## LiAc4HgGe2 (R-3m), Mg substituting for Hg, 1 in 4
r²SCAN results
mean density of states in a window of roughly ±0.4 eV centred on EF: 0.799 states/eV per atom

## MgZnCdO3 (Cm)
DFT-LDA results
calculated band-gap energy: 0.52 eV